Simulation summary

YIn5O9 (space group Cm) by SevenNet-l3i5 (machine-learned potential) (remark: doubtful: the cell and its end members may not have kept one structure) -> energy relative to the composition-weighted average of Y$_2$O$_3$ and In$_2$O$_3$ in their C2/m forms 1.473 meV/atom
In$_2$Y$_4$O$_9$ (space group No. 8) by DFT-r2SCAN (remark: doubtful: the cell and its end members may not have kept one structure) -> energy relative to the composition-weighted average of Y$_2$O$_3$ and In$_2$O$_3$ in their C2/m forms 34.70 meV/atom